DFT results

1. ZrCuSiAs-type ZnLaAsO: an optimally tuned hybrid (PBE-based) tuned share of exact exchange at short range 23.6 %, spread of the Wannier function that it's tuned on 3.59 Å²
2. Sn4Ca7KSe16 (space group C2/m): HSEsol theoretical band gap 0.00 eV
3. Ga2MgGeN4 (space group I-42m): LDA theoretical least direct gap 2.35 eV
4. post-perovskite SnCaO3: r2SCAN density 5.64 g/cm³, energy above competing phases 32 meV/atom, cohesive energy 5.21 eV/atom [observed: SnCaO3 (perovskite type, Pnma): density = 5.572 g/cm³ (X-ray cell volume)]
5. WTaB2 (1 1 1) (space group Amm2): RPBE adsorption energy of whole H2O in RPBE -0.66 eV
6. soda niter (NaNO3): r2SCAN+rVV10 density 2.41 g/cm³, energy above competing phases -258 meV/atom, cohesive energy 3.93 eV/atom [observed: density = 2260 kg/m³ (solid), cohesive energy = 1795.4 kJ/mol (298 K)]
7. GaMg2CuS4 (space group Pmn2_1): r2SCAN+rVV10 energy of formation -1.16 eV per atom
8. YThPd2 (space group Amm2): r2SCAN bulk modulus 97 GPa
9. NaTmTi2O6 (space group Pmn21): HSE06+D3 energy of formation -3.26 eV per atom
10. TaAlO4 (space group Cmmm): derived from HSE06, and from the study of doping limits (r2SCAN, against HSE06's band edges) span between the two doping limits 2.16 eV
11. Y8VNi7Bi8 (space group F-43m): r2SCAN bulk modulus 83 GPa
12. V2Cu2O7 (1 1 0) (space group Fdd2): r2SCAN adsorption energy of O by r2SCAN 3.28 eV, adsorption energy of Cl by r2SCAN 0.43 eV, adsorption energy of O less that of Cl by r2SCAN 2.85 eV
13. monoclinic Ta6S (0 0 1): r2SCAN surface energy 1.92 J/m²
14. ordered In0.875Ga0.125As (space group F-43m): HSE06 with spin-orbit coupling where it matters, at 300 K density-of-states mass of the holes in HSE06 0.67 mₑ
15. TiK2TeO6 (space group P-31c): r2SCAN+rVV10 energy of formation -2.16 eV per atom
16. Mo2MgO4 (space group Fd-3m): r2SCANh theoretical least direct gap 2.49 eV, density 5.70 g/cm³, energy above competing phases 119 meV/atom
17. BiCu3Ni4O12 (space group Im-3): r2SCAN theoretical band gap 0.00 eV
18. spinel CdIn2O4 (space group Fd-3m): derived from HSE06, and from the study of doping limits (r2SCAN, against HSE06's band edges) span between the two doping limits 2.08 eV
19. InBiO4 (space group Cmmm), F_i: r2SCAN (remark: with one O atom pushed out of its site, with the framework broken) binding energy of one added F atom 0.69 eV
20. HgAg2GeTe3S (0 0 1) (space group Cm): r2SCAN+rVV10 (remark: may be polar) surface energy 0.66 J/m²
21. InBiTe (01-13) (space group P-3m1): r2SCAN+rVV10 surface energy 0.51 J/m²
22. CdZn4S5 (space group P3m1): r2SCAN+rVV10 net moment 0.00 μB per atom
23. InSiSe3 (space group R-3): r2SCAN volume 26.2 Å³ per atom
24. CoMgSi2 (1 7 0) (space group Cmcm), nonmagnetic calculation: r2SCAN work function 3.79 eV